Simulation summary

Crystal	Symmetry	Functional	Remark	Energy per atom referenced to the I4mm atomic arrangement [meV/atom]
NbMoCo	P1	DFT-HSE06	doubtful: it includes the strain energy of another functional's geometry	78.90